| compound | symmetry | system | method | fluorine adsorption energy E_ads at the HSE06-D4 level [eV] |
|---|---|---|---|---|
| BaAl2ZrO6 (barium aluminum zirconium oxide) | C2/c | (001) surface | the study of adsorption in HSE06+D4 (starting from r2SCAN's structures) | 2.39 |
| Sr2Be3Al2O8 | Pmn21 | (120) surface | the study of adsorption in HSE06+D4 (starting from r2SCAN's structures) | 0.34 |